DFT results

According to r2SCAN ΔSCF on r2SCAN+rVV10 geometries, a surface Al atom (bonded to 3 N, and to Cl of the adsorbate; level with the adsorbate-free surface's top heavy atom; Al-N 1.88 to 1.94 Å, Al-adsorbate Cl 2.33 Å; one of 2 alike) beside the adsorbed product of the step TiCl4 → TiCl3* + Cl* on clean AlN(10-10) (at a coverage of 1.08/nm²) (remark: its lab check passed, but had no case like this; the product may have lower forms) has a core-level Al 2p3/2 binding-energy shift (relative to the substrate's own line) of 1.31 eV, an initial-state part of the Al 2p3/2 shift (relative to the substrate's own line) of 1.22 eV and a final-state (screening) part of the Al 2p3/2 shift (relative to the substrate's own line) of 0.09 eV.